DFT results

- Cd2SnS3 in P-3m1, trigonal: r2SCAN meta-GGA (remark: doubtful: the gap is so narrow that the bands may be inverted) mean electron effective mass 0.22 electron masses
- Nb2Co2In in P4/mbm, -1.5% uniaxial strain along [100]: DFT (PBEsol) volume 14.8 Å³ per atom